{"formula": "Au6In", "sg": "#123", "case": "Cd_In defect, on 1 of 4 sublattice sites", "xc": "HSE06", "remark": "doubtful: it includes the strain energy of another functional's geometry", "ΔE_sub [eV]": -0.08}